First-principles data

r2SCAN+U shifted to the HSE06 gap gives ZnCoF4 in P21/c an onset of direct absorption at 1 per μm of 6.08 eV, a computed onset above band gap of 1.36 eV, an onset of direct absorption at 10 per μm of 7.02 eV, a direct absorption at 589 nm of 0.00 per μm and an efficiency of an ideal solar cell 0.5 μm thick by direct absorption of 0.0 %.